BiInS₂ (C2/m), (010) surface, film thickness 9.3 Å by r2SCAN+SOC -> electron affinity χ 4.85 eV
SnTiHfS₆ (Cm), 2D slab, 2 layers thick by DFT (r2SCAN) (remark: doubtful) -> electron affinity χ 5.78 eV
Ba4SbBiO (I4mm), (100) surface, 5.2 Å film by DFT (r2SCAN) -> electron affinity χ 1.34 eV
Mo₂WS₃Te₃ (Cm), 2D slab, 1-layer by r2SCAN+D3(BJ) (remark: doubtful) -> electron affinity χ 4.83 eV
SnPb₄SSe₄ (I4/m), (100) surface, film thickness 4.8 Å by DFT (LDA) -> electron affinity χ 4.23 eV
GaIn₃Se₃S (Pmc2₁), 2D slab, 1-layer by r2SCAN+D3(BJ) (remark: doubtful) -> electron affinity χ 4.23 eV
PtSn₂S₅Se, neutral vacant S site (VS) (site 3 of 5) in a sheet, 27 atoms/cell by HSE12 (remark: doubtful) -> electron affinity χ 4.20 eV
Ba2HfOS3 (Immm), (010) surface, 7.5 Å film by hybrid DFT (HSE06) -> electron affinity χ 2.33 eV
Pb5S3Se2 (C2/m), (100) surface, 12.2 Å film by DFT (r2SCAN) -> electron affinity χ 3.88 eV
ordered Mg₀.₅Zn₀.₅Te, (110) surface slab, thickness ~11 Å, S replacing the outermost Te atoms by DFT-PBEsol -> electron affinity χ 3.95 eV
VMgO₃ (Cmcm), (010) surface, film thickness 10.1 Å by DFT (r2SCAN) -> electron affinity χ 3.63 eV
tetragonal AuCsBr₃ perovskite (I4/mmm), (100) surface, film thickness 7.6 Å by DFT (r2SCAN) -> electron affinity χ 5.05 eV